loss of one H atom from adsorbed SiH<sub>4</sub> to the Rh(111) surface, leaving SiH<sub>3</sub>* and H*, at a chlorine precoverage of 7.0 atoms per nm², cell cross-section 1.01 nm^2 by harmonic transition-state theory on r2SCAN+rVV10//rev-vdW-DF2 (remark: the same calculation in rev-vdW-DF2 missed its lab check on clean surfaces' barriers; an adsorbed state may be short-lived; it may split as it lands; the slab's lower magnetic state isn't used) → log₁₀ of the forward rate constant k<sub>f</sub> (s⁻¹) at 200 °C 12.6, log₁₀ of the forward rate constant k<sub>f</sub> (s⁻¹) at 300 °C 12.6, log₁₀ of the forward rate constant k<sub>f</sub> (s⁻¹) at 400 °C 12.7
cleavage of chlorine from surface-bound SiBr<sub>2</sub>Cl, with SiBr<sub>2</sub> and Cl both staying adsorbed, on tetragonal WSi<sub>2</sub>(112) terminated by silicon by harmonic transition-state theory on RPBE//rev-vdW-DF2 → log₁₀ of the forward rate constant k<sub>f</sub> (s⁻¹) at 200 °C 6.7, log₁₀ of the forward rate constant k<sub>f</sub> (s⁻¹) at 300 °C 7.7, log₁₀ of the forward rate constant k<sub>f</sub> (s⁻¹) at 400 °C 8.4, log10 of the site-normalized backward rate constant in s⁻¹ at unit coverages, 300 °C 5.2
the reaction Mo((CH3)3CN)2(N(CH3)2)2* → Mo((CH3)3CN)(N(CH3)2)2* + (CH3)3CN* on Mo(110) precovered with 3.4 C2H5 per nm², 1.75 nm² cell by harmonic transition-state theory on r2SCAN+rVV10//rev-vdW-DF2 (remark: the same calculation in rev-vdW-DF2 missed its lab check on clean surfaces' barriers; the layer rearranges into a higher form than its reference, and a lower one may exist; may be too fast, as any rise to the separated fragments isn't counted) → log₁₀ of the forward rate constant k<sub>f</sub> (s⁻¹) at 200 °C 6.6, log₁₀ of the forward rate constant k<sub>f</sub> (s⁻¹) at 300 °C 7.8, log₁₀ of the forward rate constant k<sub>f</sub> (s⁻¹) at 400 °C 8.7
surface reaction ScCl<sub>3</sub>(ads) → ScCl<sub>2</sub>(ads) + Cl(ads) on Al/Sc-terminated Al<sub>3</sub>Sc(111) initially covered with 10.3 H adatoms per nm², cell cross-section 1.16 nm^2 by harmonic transition-state theory on r2SCAN+rVV10//rev-vdW-DF2 (remark: the same calculation in rev-vdW-DF2 missed its lab check on clean surfaces' barriers; the barrier may be far too high, as the path may not begin at the reactant's lowest pose; the layer rearranges into a higher form than its reference, and a lower one may exist; may be too fast, as any rise to the separated fragments isn't counted) → log₁₀ of the forward rate constant k<sub>f</sub> (s⁻¹) at 200 °C 3.0, log₁₀ of the forward rate constant k<sub>f</sub> (s⁻¹) at 300 °C 4.7, log₁₀ of the forward rate constant k<sub>f</sub> (s⁻¹) at 400 °C 5.9, log10 of the reactive sticking probability at 300 °C, assuming no blocking by the layer 0.0
CH<sub>2</sub>OH* dissociation to HCHO* + H* at the (0001) surface of ruthenium by harmonic transition-state theory on rev-vdW-DF2 (remark: this method missed its lab check on barriers) → log₁₀ of the forward rate constant k<sub>f</sub> (s⁻¹) at 200 °C 7.8, log₁₀ of the forward rate constant k<sub>f</sub> (s⁻¹) at 300 °C 8.8, log₁₀ of the forward rate constant k<sub>f</sub> (s⁻¹) at 400 °C 9.5, log10 of the site-normalized backward rate constant in s⁻¹ at unit coverages, 300 °C 3.9
the reaction CH3C(CH3)O* → CH3CCH3* + O* on Si-terminated C54-TiSi2(111) by harmonic transition-state theory on rev-vdW-DF2 (remark: this method missed its lab check on barriers) → log₁₀ of the forward rate constant k<sub>f</sub> (s⁻¹) at 200 °C 8.1, log₁₀ of the forward rate constant k<sub>f</sub> (s⁻¹) at 300 °C 9.0, log₁₀ of the forward rate constant k<sub>f</sub> (s⁻¹) at 400 °C 9.7, log10 of the site-normalized backward rate constant in s⁻¹ at unit coverages, 300 °C 3.6, common logarithm of the reaction probability per molecule striking the surface from the gas at 300 °C -0.3
reaction CO* → C* + O* on Ir(111) precovered with 3.9 CH per nm², cell cross-section 1.03 nm^2 by harmonic transition-state theory on RPBE//rev-vdW-DF2 → log₁₀ of the forward rate constant k<sub>f</sub> (s⁻¹) at 200 °C -27.2, log₁₀ of the forward rate constant k<sub>f</sub> (s⁻¹) at 300 °C -20.4, log₁₀ of the forward rate constant k<sub>f</sub> (s⁻¹) at 400 °C -15.6, log10 of the site-normalized backward rate constant in s⁻¹ at unit coverages, 300 °C -1.7, log10 of the reactive sticking probability at 300 °C, assuming no blocking by the layer -23.3
scission of CH<sub>2</sub>CHCCH* into CHCHCCH* and H* on the (011) face of IrSi terminated by Si (axes b < a < c) by harmonic transition-state theory on optB88-vdW//rev-vdW-DF2 (remark: the same calculation in rev-vdW-DF2 missed its lab check on barriers) → log₁₀ of the forward rate constant k<sub>f</sub> (s⁻¹) at 200 °C 6.6, log₁₀ of the forward rate constant k<sub>f</sub> (s⁻¹) at 300 °C 7.7, log₁₀ of the forward rate constant k<sub>f</sub> (s⁻¹) at 400 °C 8.5, log10 of the site-normalized backward rate constant in s⁻¹ at unit coverages, 300 °C 7.5, common logarithm of the reaction probability per molecule striking the surface from the gas at 300 °C 0.0
the reaction Ta(N(CH3)2)(NH2)* → Ta(HN(CH3)2)(NH)* on N-terminated ε-TaN(10-11) by harmonic transition-state theory on r2SCAN+rVV10//rev-vdW-DF2 (remark: the same calculation in rev-vdW-DF2 missed its lab check on barriers) → log₁₀ of the forward rate constant k<sub>f</sub> (s⁻¹) at 200 °C -2.5, log₁₀ of the forward rate constant k<sub>f</sub> (s⁻¹) at 300 °C 0.3, log₁₀ of the forward rate constant k<sub>f</sub> (s⁻¹) at 400 °C 2.3, log₁₀ of the backward rate constant k<sub>b</sub> (s⁻¹) at 300 °C 2.2
transfer of the cyclic CCHCHCHCH ligand from adsorbed Ni(cyclo[CCHCHCHCH])(NO) to the Ni(111) surface, giving Ni(NO)* and cyclo[CCHCHCHCH]* by harmonic transition-state theory on RPBE//rev-vdW-DF2 (remark: a ligand is bound by another atom than usual; close to its periodic image, so may depend on the cell's size) → log₁₀ of the forward rate constant k<sub>f</sub> (s⁻¹) at 200 °C 0.5, log₁₀ of the forward rate constant k<sub>f</sub> (s⁻¹) at 300 °C 2.6, log₁₀ of the forward rate constant k<sub>f</sub> (s⁻¹) at 400 °C 4.1, log10 of the site-normalized backward rate constant in s⁻¹ at unit coverages, 300 °C 10.5
N<sub>2</sub>H<sub>4</sub>(a) → NH<sub>2</sub>NH(a) + H(a) on TiN(100)-N/Ti by harmonic transition-state theory on optB88-vdW//rev-vdW-DF2 (remark: the same calculation in rev-vdW-DF2 missed its lab check on barriers) → log₁₀ of the forward rate constant k<sub>f</sub> (s⁻¹) at 200 °C 6.1, log₁₀ of the forward rate constant k<sub>f</sub> (s⁻¹) at 300 °C 7.2, log₁₀ of the forward rate constant k<sub>f</sub> (s⁻¹) at 400 °C 8.0, log10 of the site-normalized backward rate constant in s⁻¹ at unit coverages, 300 °C 7.5, common logarithm of the reaction probability per molecule striking the surface from the gas at 300 °C -0.6
AlH–N(CH<sub>3</sub>)<sub>2</sub> bond cleavage in adsorbed AlH(N(CH<sub>3</sub>)<sub>2</sub>), leaving AlH* and N(CH<sub>3</sub>)<sub>2</sub>*, on the Al/Co-terminated (110) surface of CoAl by harmonic transition-state theory on rev-vdW-DF2 (remark: this method missed its lab check on barriers) → log₁₀ of the forward rate constant k<sub>f</sub> (s⁻¹) at 200 °C -1.8, log₁₀ of the forward rate constant k<sub>f</sub> (s⁻¹) at 300 °C 0.5, log₁₀ of the forward rate constant k<sub>f</sub> (s⁻¹) at 400 °C 2.1, log10 of the site-normalized backward rate constant in s⁻¹ at unit coverages, 300 °C 8.3
surface reaction CH<sub>3</sub>CH(CH<sub>3</sub>)NC(CH<sub>3</sub>)NC(CH<sub>3</sub>)CH<sub>3</sub>* + O* ⟶ CH<sub>3</sub>CH(CH<sub>3</sub>)NC(CH<sub>3</sub>)NC(CH<sub>2</sub>)CH<sub>3</sub>* + OH* on the Cu(111) slab by harmonic transition-state theory on RPBE//rev-vdW-DF2 → log10 of the forward reaction rate per site in s⁻¹ at unit coverages and 200 °C 13.0, log10 of the forward reaction rate per site in s⁻¹ at unit coverages and 300 °C 13.1, log10 of the forward reaction rate per site in s⁻¹ at unit coverages and 400 °C 13.1, log10 of the site-normalized backward rate constant in s⁻¹ at unit coverages, 300 °C 6.5
reaction iPr-dad* → CH3CH(CH3)NCHCNCH(CH3)CH3* + H* on Co/Si-terminated CoSi(100), iPr-dad: 1,4-diisopropyl-1,4-diazabutadiene by harmonic transition-state theory on optB88-vdW//rev-vdW-DF2 (remark: the same calculation in rev-vdW-DF2 missed its lab check on barriers) → log₁₀ of the forward rate constant k<sub>f</sub> (s⁻¹) at 200 °C 9.5, log₁₀ of the forward rate constant k<sub>f</sub> (s⁻¹) at 300 °C 10.2, log₁₀ of the forward rate constant k<sub>f</sub> (s⁻¹) at 400 °C 10.7, log10 of the site-normalized backward rate constant in s⁻¹ at unit coverages, 300 °C 7.3, common logarithm of the reaction probability per molecule striking the surface from the gas at 300 °C 0.0
surface reaction CHCHCH<sub>2</sub>O* + O* ⟶ CCHCH<sub>2</sub>O* + OH* on the Co(0001) slab by harmonic transition-state theory on optB88-vdW//rev-vdW-DF2 (remark: the same calculation in rev-vdW-DF2 missed its lab check on barriers) → log10 of the forward reaction rate per site in s⁻¹ at unit coverages and 200 °C 3.4, log10 of the forward reaction rate per site in s⁻¹ at unit coverages and 300 °C 5.1, log10 of the forward reaction rate per site in s⁻¹ at unit coverages and 400 °C 6.3, log10 of the site-normalized backward rate constant in s⁻¹ at unit coverages, 300 °C 5.1